With optB88-vdW on rev-vdW-DF2 geometries, we obtain for an ordered monolayer of the phosphonic acid C12H27O3P (R-PO(OH)2 → RPO3H* + ½ H2, R = dodecyl) on unmodified molybdenum (110) (grafting density 4.77 molecules/nm², 1 per simulation cell) (remark: not checked against measurements) a reaction energy per molecule relative to the uncoated surface and gas-phase molecules (negative = favorable) of -4.31 eV.
With BEEF-vdW on rev-vdW-DF2 geometries, we obtain for an ordered monolayer of the phosphonic acid C2H7O3P (R-PO(OH)2 → RPO3H* + H*, R = ethyl, H* on a surface anion) on clean (-111) surface of monoclinic HfO₂ (grafting density 2.29 molecules/nm², 1 per simulation cell) (remark: not checked against measurements; protons moved, so the layer isn't quite the equation's product) a reaction energy per molecule relative to the uncoated surface and gas-phase molecules (negative = favorable) of -3.10 eV.
Calculations on an ordered monolayer of the phosphonic acid C2H7O3P (R-PO(OH)2 → RPO3H* + ½ H2, R = ethyl) on bare Cu(100) (3.94 molecules per nm², 1 per cell) with r2SCAN+rVV10 on rev-vdW-DF2 geometries (remark: not checked against measurements) yield a reaction energy per molecule relative to the uncoated surface and gas-phase molecules (negative = favorable) of -2.06 eV and a work function of the bare surface of 4.66 eV.
Calculations on an ordered monolayer of the phosphonic acid C2H7O3P (R-PO(OH)2 → RPO3H* + ½ H2, R = ethyl) on unmodified cobalt (0001) (grafting density 3.17 molecules/nm², 1 per simulation cell) with BEEF-vdW on rev-vdW-DF2 geometries (remark: not checked against measurements) yield a reaction energy per molecule relative to the uncoated surface and gas-phase molecules (negative = favorable) of -1.29 eV and a work function of the bare surface of 5.14 eV.
Calculations on an ordered monolayer of the carboxylic acid C7H6O2 (R-COOH → RCOO* + ½ H2, R = phenyl) on unmodified ruthenium (0001) (grafting density 4.54 molecules/nm², 2 per simulation cell) with optB88-vdW on rev-vdW-DF2 geometries (remark: not checked against measurements) yield a reaction energy per molecule relative to the uncoated surface and gas-phase molecules (negative = favorable) of -1.89 eV.
With BEEF-vdW on rev-vdW-DF2 geometries, we obtain for an ordered monolayer of the phosphonic acid C7H9O3P (R-PO(OH)2 → RPO3H* + H*, R = benzyl, H* on a surface anion) on bare Cu2O(111) (4.84 molecules per nm², 3 per cell) (remark: not checked against measurements; a non-stoichiometric surface may be more stable; not every molecule is bonded to the surface; protons moved, so the layer isn't quite the equation's product; includes a rearrangement of the surface) a reaction energy per molecule relative to the uncoated surface and gas-phase molecules (negative = favorable) of -1.53 eV.
With r2SCAN+rVV10 on rev-vdW-DF2 geometries, we obtain for an ordered monolayer of the phosphonic acid C8H19O3P (R-PO(OH)2 → RPO3H* + ½ H2, R = octyl) on unmodified silver (111) (grafting density 4.63 molecules/nm², 1 per simulation cell) (remark: not checked against measurements) a reaction energy per molecule relative to the uncoated surface and gas-phase molecules (negative = favorable) of -1.94 eV and a work function of the bare surface of 4.53 eV.
With optB88-vdW on rev-vdW-DF2 geometries, we obtain for an ordered monolayer of the phosphonic acid C10H6F17O3P (R-PO(OH)2 → RPO3H* + H*, R = 1H,1H,2H,2H-perfluorodecyl, H* on a surface anion) on adsorbate-free anatase TiO₂(101) (grafting density 3.45 molecules/nm², 2 per simulation cell) (remark: not checked against measurements) a reaction energy per molecule relative to the uncoated surface and gas-phase molecules (negative = favorable) of -3.39 eV.